Computed values

## YAP (YAlO$_3$)
r2SCAN results
mass density: 5.35 g/cc
decomposition energy (negative if stable): -2 meV/atom
crystal binding energy relative to isolated atoms: 6.88 eV/atom
experimental value: density 5.35 g/cm³ (orthorhombic, single crystal, undoped)

## alpha″-Fe$_8$N
r2SCAN results
mass density: 7.58 g/cc
decomposition energy (negative if stable): -27 meV/atom
crystal binding energy relative to isolated atoms: 4.74 eV/atom
D(E$_F$): 0.36 per eV per atom
experimental value: density 7.41 g/cm³ (α'')

## MgMnTe$_2$ (I$\bar{4}$2d)
r2SCAN results
mass density: 4.25 g/cc
decomposition energy (negative if stable): 12 meV/atom
crystal binding energy relative to isolated atoms: 3.19 eV/atom

## WOs3 (P63/mmc)
r2SCAN results
mass density: 21.69 g/cc
decomposition energy (negative if stable): -4 meV/atom
crystal binding energy relative to isolated atoms: 8.07 eV/atom
D(E$_F$): 0.80 per eV per atom

## Zn$_3$TeS$_2$ (Cc)
r2SCAN results
mass density: 4.82 g/cc
decomposition energy (negative if stable): 42 meV/atom
crystal binding energy relative to isolated atoms: 2.90 eV/atom

## AlSb$_2$Te (P4/mmm)
r2SCAN+rVV10 results
mass density: 6.09 g/cc
decomposition energy (negative if stable): 223 meV/atom
crystal binding energy relative to isolated atoms: 3.00 eV/atom
D(E$_F$): 0.44 per eV per atom

## HgCd$_2$Se$_2$S (Cmc2$_1$)
r2SCAN+rVV10 results
mass density: 6.21 g/cc
decomposition energy (negative if stable): 29 meV/atom
crystal binding energy relative to isolated atoms: 2.54 eV/atom

## NbTe$_5$ (Cmcm)
r2SCAN+D4 results
mass density: 6.18 g/cc
decomposition energy (negative if stable): 59 meV/atom
D(E$_F$): 0.39 per eV per atom

## Li$_6$CuIn$_{12}$ (R$\bar{3}$)
r2SCAN+rVV10 results
mass density: 6.16 g/cc
decomposition energy (negative if stable): 78 meV/atom
crystal binding energy relative to isolated atoms: 2.58 eV/atom
D(E$_F$): 0.34 per eV per atom

## LaTa2Ir2 (I4/mmm)
r2SCAN results
mass density: 13.85 g/cc
decomposition energy (negative if stable): -15 meV/atom
crystal binding energy relative to isolated atoms: 7.47 eV/atom
D(E$_F$): 0.64 per eV per atom

## CaPtCd$_2$ (Pnma)
r2SCAN results
mass density: 8.53 g/cc
decomposition energy (negative if stable): 7 meV/atom
crystal binding energy relative to isolated atoms: 3.10 eV/atom
D(E$_F$): 0.46 per eV per atom

## ordered TiGe$_{0.5}$Si$_{1.5}$ (C222$_1$)
r2SCAN results
mass density: 4.84 g/cc
decomposition energy (negative if stable): 65 meV/atom
crystal binding energy relative to isolated atoms: 5.01 eV/atom
D(E$_F$): 0.36 per eV per atom

## Fe$_5$SiO$_8$ (P2$_1$/c)
r2SCAN+U results
mass density: 4.89 g/cc
decomposition energy (negative if stable): 19 meV/atom

## Na2CuIn3 (Cm)
r2SCAN results
mass density: 5.16 g/cc
decomposition energy (negative if stable): 77 meV/atom
crystal binding energy relative to isolated atoms: 2.34 eV/atom
D(E$_F$): 0.30 per eV per atom

## CsZnBr$_3$ (C2/m)
r2SCAN+rVV10 results
mass density: 4.23 g/cc
decomposition energy (negative if stable): 0 meV/atom
crystal binding energy relative to isolated atoms: 2.85 eV/atom

## NiAuGa4 (P4/mmm)
r2SCAN results
mass density: 8.86 g/cc
decomposition energy (negative if stable): 9 meV/atom
crystal binding energy relative to isolated atoms: 3.53 eV/atom
D(E$_F$): 0.32 per eV per atom

## scheelite-type YAsO$_4$
r2SCAN results
mass density: 5.41 g/cc
decomposition energy (negative if stable): 7 meV/atom
crystal binding energy relative to isolated atoms: 5.67 eV/atom
experimental value: YAsO4 (chernovite, I41/amd): density 4.866 g/cm³ (single crystal, calculated from X-ray cell)

## half-Heusler HfNiSn (F$\bar{4}$3m)
r2SCAN results
mass density: 10.54 g/cc
decomposition energy (negative if stable): -199 meV/atom
crystal binding energy relative to isolated atoms: 5.44 eV/atom
experimental value: density 10.5 g/cm³ (AgAsMg type, powder, X-ray density)

## RhSbS (P2$_1$3)
r2SCAN results
mass density: 7.62 g/cc
decomposition energy (negative if stable): -129 meV/atom
crystal binding energy relative to isolated atoms: 4.30 eV/atom
experimental value: density 7.79 g/cm³ (pyrite type, 298 K, ordered, X-ray density)

## CsPtHg3 (Pm-3m)
r2SCAN results
mass density: 9.98 g/cc
decomposition energy (negative if stable): -58 meV/atom
crystal binding energy relative to isolated atoms: 1.90 eV/atom
D(E$_F$): 0.31 per eV per atom

## GaP
r2SCAN results
mass density: 4.12 g/cc
decomposition energy (negative if stable): -455 meV/atom
crystal binding energy relative to isolated atoms: 3.64 eV/atom
experimental value: density 4.129 g/cm³ (zinc-blende, X-ray density from lattice constant), cohesive energy 174 kcal/mol (zincblende)

## Sr$_2$Ni (C2/m)
r2SCAN+rVV10 results
mass density: 3.54 g/cc
decomposition energy (negative if stable): 34 meV/atom
crystal binding energy relative to isolated atoms: 2.91 eV/atom
D(E$_F$): 0.57 per eV per atom

## CaCo2Si2 (I4/mmm)
r2SCAN results
mass density: 4.81 g/cc
decomposition energy (negative if stable): -49 meV/atom
D(E$_F$): 0.33 per eV per atom

## Cu3MgFe2O8 (C2/m)
r2SCAN+U results
mass density: 5.28 g/cc
decomposition energy (negative if stable): 55 meV/atom
D(E$_F$): 0.06 per eV per atom

## ordered In$_{0.5}$Ga$_{0.5}$O (R$\bar{3}$m)
HSE06 results
mass density: 7.13 g/cc
decomposition energy (negative if stable): 82 meV/atom

## NaBiTe$_2$ (I4$_1$/amd)
r2SCAN+rVV10 results
mass density: 6.37 g/cc
decomposition energy (negative if stable): 49 meV/atom
crystal binding energy relative to isolated atoms: 2.77 eV/atom

## ζ-Fe2N-type W$_2$C
r2SCAN results
mass density: 16.91 g/cc
decomposition energy (negative if stable): 113 meV/atom
crystal binding energy relative to isolated atoms: 7.86 eV/atom
D(E$_F$): 0.45 per eV per atom
experimental value: W2C (hexagonal): density 17.15 g/cm³ (X-ray), cohesive energy 8.44 eV per atom (atomization energy from thermochemical data at 298 K)

## Bi$_6$NbO$_{12}$ (R$\bar{3}$)
PBEsol results
mass density: 9.01 g/cc
decomposition energy (negative if stable): 32 meV/atom
D(E$_F$): 0.58 per eV per atom

## MgP$_2$ (Pna2$_1$)
r2SCAN results
mass density: 2.07 g/cc
decomposition energy (negative if stable): 63 meV/atom
crystal binding energy relative to isolated atoms: 3.31 eV/atom

## Y$_4$C$_5$ (Pbam)
r2SCAN results
mass density: 4.77 g/cc
decomposition energy (negative if stable): 0 meV/atom
crystal binding energy relative to isolated atoms: 6.53 eV/atom
D(E$_F$): 0.35 per eV per atom

## HoTi$_6$Sn$_4$ (R$\bar{3}$m)
r2SCAN+rVV10 results
mass density: 7.02 g/cc
decomposition energy (negative if stable): -23 meV/atom
D(E$_F$): 0.66 per eV per atom

## chalcopyrite BeSnP$_2$
r2SCAN results
mass density: 3.96 g/cc
decomposition energy (negative if stable): 5 meV/atom
crystal binding energy relative to isolated atoms: 3.75 eV/atom